A (11-20) slab of strontium indium tin oxide SrIn2SnO6 (thickness ≈ 11 Å, indices referred to the ordered cell) was studied in HSEsol, where its theoretical band gap Eg equals 3.2 eV.
Within HSE06, the Ti-Ta-Nb compound TiTa4Nb5 (P4/mmm) is found to have a theoretical band gap Eg of 0.0 eV.
the Fe-Rh-Al compound FeRh2Al8 (Immm) was studied in HSE06 (remark: not the ground state), where its theoretical band gap Eg equals 0.0 eV.
Within optB86b-vdW, a freestanding sheet of tantalum tungsten tin sulfide TaW2SnS8 (Cm) (layer count 2) is found to have a theoretical band gap Eg of 0.0 eV.
a (100)-oriented PtSiS surface (Pca21) (5.8 Å slab) was studied in HSE06 (remark: doubtful), where its theoretical band gap Eg equals 2.2 eV.
A (100) slab of zirconium aluminum silicide ZrAl2Si (I4/mmm) (5.7 Å slab) was studied in r²SCAN+rVV10, where its theoretical band gap Eg equals 0.0 eV.
BaFeRhAs2 (I-4m2) was studied in HSE12, where its theoretical band gap Eg equals 0.0 eV.
Within optB86b-vdW, a (100) slab of iridium oxide IrO2 (around 9 angstroms thick, outermost oxygen swapped out for sulfur) is found to have a theoretical band gap Eg of 0.0 eV.
Within r2SCAN, Al2Ga3Sb3Se3 (Pmm2) is found to have a theoretical band gap Eg of 0.5 eV.
A (10-11) slab of Mg-Rh-Bi compound MgRh2Bi4 (R-3m) (3.9 Å slab) was studied in HSE06, where its theoretical band gap Eg equals 0.0 eV.
The (001) surface of Ir2Si (Pnma) (11.5 Å film) was studied in PBEsol, where its theoretical band gap Eg equals 0.0 eV.
The (010) surface of Rb2CaSn2Se4 (C2/m) (8.3 Å film) was studied in HSE06, where its theoretical band gap Eg equals 1.8 eV.
Within HSE06, the (0001) surface of Rh3In4 (R-3m) (7.2 Å film) is found to have a theoretical band gap Eg of 0.0 eV.
In5NAs3Sb (Cm) was studied in MGGAC, where its theoretical band gap Eg equals 0.0 eV.
The (110) surface of Ti2CoZn (P4/mmm) (4.2 Å film) was studied in HISS, where its theoretical band gap Eg equals 0.0 eV.
Experimentally, bulk Lu2BiO2 (ThCr2Si2 type, I4/mmm) has a band gap of 0 eV (a metal, no gap). A (101) slab of lutetium bismuth oxide Lu2BiO2 (I4/mmm) (10.9 Å slab) was studied in r²SCAN+D3(BJ)-ATM, where its theoretical band gap Eg equals 0.0 eV.